Simulation summary

HSE run on Pb4Si7C (P3m1) finished: DOS near E_F (about ±0.4 eV) = 0.139 states/eV per atom
r²SCAN run on AgFeSnSe4 (silver iron tin selenide) (Imma) finished: DOS near E_F (about ±0.4 eV) = 0.274 states/eV per atom, DOS spin polarization near E_F = -36.79 %, largest single-site spin moment (m_max) = 1.185 μ_B
HSE run on Co-Ru-Ni-Cu compound Co2Ru4Ni6Cu3 (C2/m) (remark: doubtful: the run may have ended in a false, metastable or unconverged electronic or spin state) finished: DOS near E_F (about ±0.4 eV) = 0.406 states/eV per atom, DOS spin polarization near E_F = -0.85 %, largest single-site spin moment (m_max) = 2.201 μ_B
HSE run on Hf-Zr-Ti-Ag compound Hf3Zr2TiAg6 (Cmm2) finished: DOS near E_F (about ±0.4 eV) = 0.441 states/eV per atom